DFT results

compound; symmetry; theory; result
O2Sb2Sc3; C2/m; r²SCAN; DOS at the Fermi level 0.15 per eV per atom
Br6CsDySr; P-31c; r2SCAN+rVV10; energy separation between the two highest valence bands 0.00 eV
LaRhSi2Zn; I-4m2; r²SCAN; "average Bader charge of La 1.51 e; average Bader charge of Rh -0.97 e; average Bader charge of Zn 0.14 e; average Bader charge of Si -0.34 e"
GeMgNb; P4/nmm; r²SCAN; "optical dielectric constant (real part, 633 nm) 15; imaginary part of the dielectric function at 633 nm 17"
(C4H6O2N2)(C2H2O4)·2H2O; P-1; r2SCAN+rVV10; "band gap pressure coefficient 33.6 meV/GPa; computed derivative of the band gap with respect to ln V -0.57 eV; computed V(∂E_g^dir/∂V) -0.32 eV; hydrostatic bulk modulus 16.9 GPa"
BCaCuRh2; P4/mmm; r²SCAN; "shear elastic modulus 60.9 GPa; modulus of elasticity in tension 161 GPa; Poisson's coefficient ν 0.32; density ρ 7.52 g/cc; hydrostatic bulk modulus 148 GPa; universal anisotropy 1.7"
BaHfF6; R-3m; r²SCAN; conduction-band effective mass 1.10 m_e
BNa3O8P2; C2/c; r²SCAN; "electric field gradient V_zz at B -0.27 ×10²¹ V/m²; B quadrupolar asymmetry parameter η_Q 0.97; abs(C_Q) for B 0.262 MHz; highest-frequency B NQR line 0.150 MHz"